Q: What does ωB97M-V//r²SCAN+rVV10 give for the reaction O-[C8H11O2Si]* + Hf(NMe2)4 → O-Hf(NMe2)3* + [C8H11O2Si]NMe2* (Hf(NMe2)4 = tetrakis(dimethylamido)hafnium) at a full inhibitor layer of trimethoxy(phenyl)silane (bound by SiPh(OMe)3 + H* → SiC8H11O2* + CH4O; 2.5 per nm²), less one molecule per cell, on amorphous HfO2 surface with an OH density of 6.7 nm⁻² (1.19 nm² supercell) (remark: not checked against measurements; one patch of a glass that a learned potential made; the reference layer relaxed to a lower form)?
A: The energy of the adsorbed products relative to the separated reactants is -0.26 eV.

Q: What does RPBE//rev-vdW-DF2 give for the reaction Rh(Me-amd)(CO)2* + O* → Rh(Me-amd)(CO)* + CO2* on Rh(111) (Me-amd: N,N'-dimethylacetamidinate) (remark: this method puts whole depositions too far uphill)?
A: The ΔE of reaction with adsorbates at infinite separation is -0.21 eV.

Q: What does rev-vdW-DF2//r²SCAN+rVV10 give for the reaction OH* + MeSO3H → O3SMe* + H2O (surface group's replacement) on hydroxylated monoclinic ZrO2(-111), with 4.5 bridging OH per nm² (1.33 nm² cell) (remark: not checked against measurements; the product isn't quite the equation's)?
A: The E(separated products) − E(separated reactants) is -1.56 eV, the reaction energy to the adsorbed product state, referenced to the separated reactants, before desorption is -1.75 eV and the energy cost of desorbing the gaseous product from the surface is 0.19 eV.

Q: What does rev-vdW-DF2 give for the reaction cyclo[C(CH(CH3)2)CHCH2C(CH3)CHCH]* → cymene* + H* on Ru(10-15) (cymene: p-cymene) (remark: not checked against measurements)?
A: The ΔE of reaction with adsorbates at infinite separation is -0.49 eV.

Q: What does HSE06-D3(BJ)//r²SCAN+rVV10 give for the reaction BH3(g) → BH2* + H* (dissociative adsorption; BH2 goes to the Sn atom and H to the Ge atom) at the two atoms of one dimer (bare Ge and bare Sn) on adsorbate-free Ge(001)-(2×1) (2.56 nm² surface cell) (remark: not checked against measurements)?
A: The reaction energy relative to the separated reactants is -1.17 eV.

Task: estimate the optB88-vdW//rev-vdW-DF2 result for Al(CH3)Cl2* → Al(CH3)Cl* + Cl* on the Al-terminated Al3Ti(110) surface (remark: this method puts whole depositions too far uphill).
Answer: ΔE of reaction with adsorbates at infinite separation 0.23 eV

Task: estimate the optB88-vdW//rev-vdW-DF2 result for the reaction CH3N(CH2)CH3* → CH3N(CH2)CH2* + H* on Al-terminated RuAl(100) (remark: not checked against measurements).
Answer: ΔE of reaction with adsorbates at infinite separation 0.04 eV

Task: estimate the RPBE//rev-vdW-DF2 result for SiI3N(CH3)2* → SiI2N(CH3)2* + I* on the Si-terminated TaSi2(10-12) surface (remark: not checked against measurements; the surface itself rearranges).
Answer: ΔE of reaction with adsorbates at infinite separation -1.39 eV